[DFT-LDA] Pb2ZrHfO6 [P4/mmm]: computed band-gap energy = 2.24 eV